First-principles data

We ran DFT-r2SCAN on a (114) slab of AlPt4Ni3 (I4/mmm) and found that its adsorption energy of H2O by r2SCAN is -0.62 eV, its adsorption energy of NH3 by r2SCAN is -1.02 eV and its adsorption energy of H2O less that of NH3 by r2SCAN is 0.405 eV.